Simulation summary

We ran SOGGA on Li2CoSnO4 in P2/m (remark: doubtful: the gap is so narrow that the bands may be crossed or inverted) and found that its theoretical band gap is 0.03 eV.
When ZnN6 (zinc nitride) in C2 (under biaxial strain of -2.4% in the (001) plane, other dimensions fixed) is calculated with r2SCAN+D3(BJ)-ATM, the average ε∞ is 3.039 and the zero-frequency electronic refractive index (directional average) is 1.743.
When Hg3ZnS2Te2 in Pmm2 (-1.2% (001) biaxial strain) is calculated with HSE06, the theoretical smallest direct gap is 0.168 eV.
We ran B3PW91 on Cd2SiGeP4 in I-4 and found that its theoretical band gap is 2.51 eV.
When geikielite (magnesium titanate) is calculated with PBEsol, the frequency of the lowest Γ-point optical mode (negative values denote imaginary frequencies) is 223.6 1/cm, the κl,avg (300 K) is 11.00 W/m·K, the κL (⊥ c, 300 K) is 11.38 W/m·K, the c-axis κ_lat at 300 K is 10.25 W/m·K and the direction-averaged lattice contribution to the thermal conductivity at 300 K with every element isotopically pure is 11.11 W/m·K. Measurements on MgTiO3 (R-3) find a thermal conductivity of 6.7 W/(m K) (ceramic, 298 K, 1.7% porosity).
We ran PET-OMat-S (machine-learned potential) on intermetallic FePtNi in I4mm (+0.8% (110) biaxial strain) and found that its strain energy Es is 1.160 meV atom⁻¹ and its mean in-plane stress (negative in compression) is 1.717 GPa.
We ran HSE06 on W2AlC in P63/mmc (-1.5% biaxial strain in the (10-10) plane) and found that its volume is 12.9 Å³ per atom.
We ran rVV10 on Nb4C2SeSTe2 in Cm (+0.5% biaxial strain in the (100) plane) and found that its volume is 18.8 Å³ per atom.
We ran vdW-DF-cx on intermetallic PdPtAgGa in I4/mmm (+1% (001) biaxial strain) and found that its density of electronic states g(E) within roughly 0.2 eV on either side of the Fermi level is 0.290 states/eV per atom.
When intermetallic HfZrAuZn in P4mm is calculated with LDA (remark: doubtful: it includes the strain energy of another functional's geometry), the formation enthalpy is -0.36 eV/atom.
We ran LDA on C15 ZrCo2 in Fd-3m (uniaxial strain ε = -1.6% along [001]) and found that its density of electronic states g(E) within roughly 0.2 eV on either side of the Fermi level is 1.167 states/eV per atom, its strain energy Es is 2.261 meV atom⁻¹ and its uniaxial stress (+ tensile, − compressive) is -3.509 GPa.
When Cu2ZnSnSe4 in I-42m (+2% biaxial strain in the (110) plane) is calculated with HISS, the theoretical smallest direct gap is 1.077 eV, the strain energy Es is 7.263 meV atom⁻¹ and the mean in-plane stress (negative in compression) is 2.479 GPa. Experiment gives unstrained Cu2ZnSnSe4 (kesterite, I-4) a band gap of 1.0 eV (approximate value).
We ran PET-OMat-S (machine-learned potential) on AgGaGeSe4 in I-4 and found that its incompressibility is 30 GPa.
We ran vdW-DF3-opt2 on CaZnCN in P4/nmm and found that its density of electronic states g(E) within roughly 0.2 eV on either side of the Fermi level is 0.235 states/eV per atom.
When ScInAl2N4 (scandium indium aluminum nitride) in P2/m (under 4 GPa) is calculated with PET-MAD-S 1.6 (machine-learned potential), the volume is 9.9 Å³ per atom.
When Li2ZnGeS4 in I-42m is calculated with PBEsol, the theoretical band gap is 2.10 eV. As measured, Li2ZnGeS4 (β, monoclinic, Pc) has a band gap of 3.49 eV.
When wurtzite BP in P63mc (-1.6% uniaxial strain along [11-20]) is calculated with PBEsol, the frequency of the lowest Γ-point optical mode (negative values denote imaginary frequencies) is 209.5 1/cm.
We ran r2SCAN on intermetallic TiCu3 in Pm-3m (remark: without LO-TO splitting) and found that its ω_max(Γ) is 243 1/cm.
When intermetallic Ca2AgCd in P4/mmm (cell parameters taken from Ca2AgIn) is calculated with r2SCAN+SOC, the density of electronic states g(E) within roughly 0.2 eV on either side of the Fermi level is 0.719 states/eV per atom and the average vF is 5.595 10⁵ m/s.
When intermetallic Ba2AuAl2 in R-3m is calculated with MACE-MPA-0 (machine-learned potential), the second-order elastic constant C44 is 0.34 GPa and the Poisson's ratio νH in the Hill approximation is 0.355.
When LuScTa2O8 (lutetium scandium tantalum oxide) in C2 (cell parameters taken from YLuTa2O8) is calculated with PBEsol (remark: without LO-TO splitting), the ω_max(Γ) is 777 1/cm.
We ran r2SCAN+D3(BJ)-ATM on SrCaYAgSe4 in P2/m and found that its formation enthalpy is -1.87 eV/atom.
We ran rSCAN on La2Ir3Ge (lanthanum iridium germanide) in R-3m and found that its theoretical band gap is 0.00 eV.
We ran r2SCAN+D3(BJ) on gallium oxychloride in Pmmn and found that its volume is 15.9 Å³ per atom.
We ran r2SCANh on InGa3PAs3 in R3m (+1% uniaxial strain along [1-100]) and found that its theoretical smallest direct gap is 0.946 eV, its strain energy Es is 0.831 meV atom⁻¹ and its uniaxial stress (+ tensile, − compressive) is 1.139 GPa.
We ran HISS on Cd3HgSb4AsP3 in Cm and found that its theoretical band gap is 0.00 eV.
We ran r2SCAN on ordered Sn0.5Si0.5C3 in P3m1 and found that its formation enthalpy is 1.01 eV/atom.
We ran HSE06 on CdS in R3m (+1.5% biaxial strain in the (0001) plane) and found that its strain component in the direction normal to (0001) is -1.328 %.
When GaAlS3 (gallium aluminum sulfide) in Cc (+1.5% axial strain along [001] at fixed cross-section) is calculated with r2SCAN, the strain energy Es is 1.517 meV atom⁻¹ and the uniaxial stress (+ tensile, − compressive) is 1.480 GPa.
We ran SevenNet-l3i5 (machine-learned potential) on intermetallic Ta3Ir2In3 in P-62m (remark: doubtful: it relaxed to a cell whose proportions differ from the given one's by over 8%) and found that its second-order elastic constant C44 is 41.91 GPa, its Poisson's ratio νH in the Hill approximation is 0.401, its longitudinal sound speed in the polycrystalline material is 3.636 km/s, its transverse sound velocity vt of the polycrystalline aggregate is 1.476 km/s and its elastic-constant Debye temperature TD is 187.7 K.
We ran PBEsol on In3Al2AsSb4 in R3m (-0.5% biaxial strain in the (0001) plane) (remark: without LO-TO splitting) and found that its ω_max(Γ) is 346 1/cm.
We ran LDA on BiSeCl in P63mc (on the lattice of BiTeCl) and found that its theoretical smallest direct gap is 1.190 eV.